Within r2SCAN meta-GGA, an O atom (bonded to 1 In and 2 Ga; 3.03 Å from the defect) at an O vacancy holding two H (charge +2; as one H on metal and a hydroxyl; the missing O was bonded to 2 In and 1 Zn; nearest metals In at 2.0 Å, Zn at 2.5 Å, Zn at 2.8 Å, Zn at 3.7 Å and Ga at 4.0 Å) in underdense amorphous InGaZnO4 of density 4.75 g/cm³ (remark: not checked against measurements; a learned potential made the glass; includes a lasting rearrangement of the glass; without the cell's charged background, about 0.2 eV higher per unit of positive charge; with the core hole its sign may differ) is found to have an initial-state oxygen 1s core-electron binding energy minus its mean value in the film without defects of 0.39 eV and a change in the atom's initial-state O 1s binding energy on introducing the defect of -0.15 eV.